Task: estimate the DFT-HSE06 result for a thin film exposing the (11-20) face of PdTe (ca. 10 Å thick, outermost palladium exchanged for calcium) (remark: doubtful: this k-mesh is coarse for a metal).
Answer: work function 4.02 eV

Task: estimate the PBE+D3(BJ) result for a 2D sheet of YCl (R-3m) (thickness of 3 layers).
Answer: work function 4.76 eV